When W substituting for Mo in Ta2MoPd in P4/mmm (1 in 8) is calculated with HSE06 hybrid DFT, the substitution energy is 0.33 eV.

When a N$_{C}$ center (next to 4 Si) in TiTa$_{2}$Si$_{2}$C$_{5}$ in P3m1 (1 in 15) is calculated with HSE06 hybrid DFT, the substitution energy is -0.86 eV.

We ran r2SCAN meta-GGA on an Au$_{Pt}$ center in PtNb$_{2}$Si$_{2}$ in P4/mbm (1 in 6) and found that its substitution energy is 1.70 eV.

When a Sn$_{As}$ center (next to 1 Al and 3 Ga) in AlGaInAs$_{3}$ in P3m1 (1 in 12) is calculated with PET-MAD-S 1.6 (machine-learned potential), the substitution energy is 1.76 eV.

We ran PET-OMat-S (machine-learned potential) on a Ga$_{Cd}$ center in CdAg$_{2}$GeS$_{4}$ in Pna2$_{1}$ (1 in 4) and found that its substitution energy is 0.37 eV.

When a Sn$_{In}$ center in InAg$_{2}$Se$_{2}$S in Cc (1 in 6) is calculated with N12 (remark: doubtful: it includes the strain energy of another functional's geometry), the substitution energy is -0.27 eV.

When a S$_{Se}$ center in In$_{2}$CuAgSe$_{4}$ in I$\bar{4}$2m (1 in 16) is calculated with PET-OMat-S (machine-learned potential), the substitution energy is -0.04 eV.

We ran DFT (PBEsol) on a Cu$_{Ag}$ center in Ag$_{2}$Au in I4/mmm (1 in 18) and found that its substitution energy is 0.29 eV.

When a Cd$_{Al}$ center in Al$_{2}$Rh$_{6}$B in Fm$\bar{3}$m (1 in 8) is calculated with optB88-vdW (remark: doubtful: it includes the strain energy of another functional's geometry), the substitution energy is 1.70 eV.

When an In$_{Ga}$ center in AlGa$_{4}$Ni in I4/mcm (1 in 16) is calculated with r2SCAN meta-GGA, the substitution energy is 0.41 eV.

We ran HSE06 hybrid DFT on Sb substituting for Te (next to 3 Pb and 3 Sn) in MgPb3Sn2Te6 in P-1 (1 in 18) and found that its substitution energy is 1.16 eV.

When a Ni$_{Cu}$ center in chalcopyrite AlCuTe$_{2}$ (1 in 8) is calculated with r²SCAN+rVV10 (remark: doubtful: it includes the strain energy of another functional's geometry), the substitution energy is 0.74 eV.

We ran r2SCAN meta-GGA on W substituting for Nb in Zr3NbC2N2 in R-3m (1 in 4) and found that its substitution energy is 1.54 eV.

We ran r2SCAN meta-GGA on a Ni$_{Pt}$ center (4-fold site) in Ga$_{4}$ZnPt$_{3}$Y$_{2}$ in C222 (1 in 9) and found that its substitution energy is 1.20 eV.

When a Mg$_{V}$ center in tetragonal spinel V$_{2}$ZnO$_{4}$ (1 in 8) is calculated with r2SCAN meta-GGA (remark: doubtful: it includes the strain energy of another functional's geometry), the substitution energy is -0.74 eV.

We ran DFT (PBEsol) on Hg substituting for Cd in CdZn4SeTe4 in Cm (1 in 5) and found that its substitution energy is 0.60 eV.

We ran rVV10 on an As$_{Se}$ center (next to 3 Bi) in Bi$_{2}$Ba$_{2}$Se$_{5}$ in P$\bar{3}$m1 (1 in 20) and found that its substitution energy is 1.49 eV.

We ran DFT (PBEsol) on a Si$_{As}$ center (site 2 of 5) in Al$_{4}$Ga$_{2}$As$_{5}$Sb in Cm (1 in 15) and found that its substitution energy is 1.64 eV.

When a vanadium atom occupying a tungsten lattice site in RuWB$_{4}$ in P$\bar{6}$m2 (1 in 4) is calculated with mBEEF (remark: doubtful: it includes the strain energy of another functional's geometry), the substitution energy is -0.09 eV.

We ran r2SCAN meta-GGA on P substituting for Si (site 2 of 3) in VSiC2 in P3m1 (1 in 12) and found that its substitution energy is 0.70 eV.

When O substituting for F in Cs2RbGaF6 in Fm-3m (1 in 18) is calculated with HSE06 hybrid DFT (remark: doubtful: it includes the strain energy of another functional's geometry), the substitution energy is 4.72 eV.

We ran r²SCAN+SOC on an Ag$_{Pt}$ center in Pt$_{2}$B in P6$_{3}$/mmc (1 in 16) and found that its substitution energy is 0.54 eV.

We ran BEEF-vdW on a Hg$_{Al}$ center in AlPtMo$_{3}$Nb$_{3}$ in R3 (1 in 4) (remark: doubtful: it includes the strain energy of another functional's geometry) and found that its substitution energy is 2.20 eV.

When a Sb$_{P}$ center in InBaP in Pnma (1 in 8) is calculated with DFT (PBEsol), the substitution energy is 0.39 eV.